Computed values

unsupported (112) nanosheet comprising 8 cationic layers of t-Hf<sub>0.5</sub>Zr<sub>0.5</sub>O<sub>2</sub> (P42/nmc), indices in the a, b, c = 3.6, 3.6, 5.2 Å setting, Hf/Zr alternating plane by plane, after adsorption of 1 H<sub>2</sub>O per side per 37 Å² cell by LDA on r2SCAN+rVV10 geometries (remark: the same calculation in r2SCAN+rVV10 missed its lab check; it may have no barrier to the lower form; only metastable) -> surface energy γ (mean of both faces, relative to the crystal and free H2O at 0 K) 0.7 J/m^2